DFT results

CdAl$_{3}$As$_{3}$Se [R3m] | an optimally tuned hybrid (PBE-based) | optimally tuned short-range exact-exchange fraction: 30.0 % | spatial spread of the Wannier orbital on which the hybrid functional is tuned: 3.23 Å²